Simulation summary

BaMgPb (P4/nmm)
functional: r²SCAN
ρ: 5.99 g/cc
ΔE vs. competing phases: -89 meV atom⁻¹
cohesive energy E$_{c}$: 2.83 eV atom⁻¹
DOS at E$_{F}$: 0.08 per eV per atom